Computed values

crystal  space group  method  result
CoNi9Ge2  P4/mmm  r2SCAN  ε2 at 0.5 eV excluding the intraband (Drude) term 62; ε2 at 0.75 eV excluding the intraband (Drude) term 85; ε2 at 1 eV excluding the intraband (Drude) term 81; ε2 at 1.25 eV excluding the intraband (Drude) term 62; ε2 at 1.5 eV excluding the intraband (Drude) term 44; ε2 at 2 eV excluding the intraband (Drude) term 25
AlCd3Pt4  P4/mmm, #123  r2SCAN  ε2 at 3 eV excluding the intraband (Drude) term 10; ε2 at 5 eV excluding the intraband (Drude) term 6.4